Calculated properties

Fe7Ge [#139]; r²SCAN; width of hyperbolic range: 0.00 eV; mean interband ε2 from 800 to 2500 nm: 41
SrCu2GeP [#107]; r²SCAN; width of hyperbolic range: 0.27 eV; mean interband ε2 from 800 to 2500 nm: 8.4
La [P6/mmm]; r²SCAN; width of hyperbolic range: 0.00 eV; mean interband ε2 from 800 to 2500 nm: 54
HfPd14Cu [#123]; r²SCAN; width of hyperbolic range: 0.00 eV; mean interband ε2 from 800 to 2500 nm: 55
Sr2Mg5Ga3 [#115]; r²SCAN; width of hyperbolic range: 0.00 eV; mean interband ε2 from 800 to 2500 nm: 24
BaSrAg2Zn2 [#164]; r²SCAN; width of hyperbolic range: 0.00 eV; mean interband ε2 from 800 to 2500 nm: 31
SrAg2InGa [#44]; r²SCAN; width of hyperbolic range: 0.00 eV; mean interband ε2 from 800 to 2500 nm: 25
Ti2RhPtAl2 [#187]; r²SCAN; width of hyperbolic range: 0.00 eV; mean interband ε2 from 800 to 2500 nm: 49